Simulation summary

With DFT (LDA), we obtain for TiO2 (rutile, 16 f.u.) with Mg-for-Ti substitution (×1) and interstitial Mg (×1) (lowest-energy config. found, stress = 0, SG Cm, ideal rutile axes, a ≤ b) (remark: the same calculation in r2SCAN+rVV10 missed its lab check; the rutile cell can't hold a distortion that may lower it; undoped rutile TiO2 comes out much too soft) a soft-mode frequency along a of 136 cm-1, a soft-mode frequency along b of 87 cm-1, a soft-mode frequency along c of 223 cm-1, a soft-mode share of the ionic permittivity along a of 0.22, a soft-mode share of the ionic permittivity along b of 0.12 and a soft-mode share of the ionic permittivity along c of 0.30.
Calculations on anatase TiO2 co-doped with 1 Mg on Ti and 2 F on O sites per 16 formula units (lowest-energy config. found, stress σ = 0, s.g. C2, ideal anatase axes a ≤ b) with DFT-PBEsol (remark: the same calculation in r2SCAN+rVV10 missed its lab check) yield a soft-mode frequency along a of 246 cm-1, a soft-mode frequency along b of 246 cm-1, a soft-mode frequency along c of 319 cm-1, a soft-mode share of the ionic permittivity along a of 0.15, a soft-mode share of the ionic permittivity along b of 0.15 and a soft-mode share of the ionic permittivity along c of 0.62.
With r²SCAN+rVV10, we obtain for a rutile TiO2 supercell (8 formula units) containing 2 interstitial Li plus 2 Y substituting for Ti (lowest arrangement found, stress-free, space group Ima2, the ideal rutile cell's axes a ≤ b) (remark: this method missed its lab check; functionals disagree on how polar it is; the cell is polar, so this may be a frozen ferroelectric's response; undoped rutile TiO2 comes out much too soft) a soft-mode frequency along a of 99 cm-1, a soft-mode frequency along b of 99 cm-1, a soft-mode frequency along c of 115 cm-1, a soft-mode share of the ionic permittivity along a of 0.10, a soft-mode share of the ionic permittivity along b of 0.10 and a soft-mode share of the ionic permittivity along c of 0.38.
With DFT (LDA), we obtain for anatase-phase TiO2 in which 1 Sc and 1 V replace Ti atoms in a cell of 16 formula units (lowest-energy config. found, stress σ = 0, s.g. P1, ideal anatase axes a ≤ b) (remark: the same calculation in r2SCAN+rVV10 missed its lab check; the cell is polar, so this may be a frozen ferroelectric's response) a soft-mode frequency along a of 254 cm-1, a soft-mode frequency along b of 252 cm-1, a soft-mode frequency along c of 332 cm-1, a soft-mode share of the ionic permittivity along a of 0.37, a soft-mode share of the ionic permittivity along b of 0.34 and a soft-mode share of the ionic permittivity along c of 0.16.